DFT results

ordered Si0.5Ge0.5 [R3m, rhombohedral]
functional: HSE06 hybrid DFT
theoretical smallest valence-to-conduction band gap at the same k-point: 1.376 eV

InGaAlSb3 [Imm2, orthorhombic], (100) plane strained biaxially by +2%, remaining dimensions unchanged
functional: PET-OMat-S (machine-learned potential)
strain energy E_s: 7.775 meV/atom
average in-plane normal stress (+ tensile, − compressive): 1.852 GPa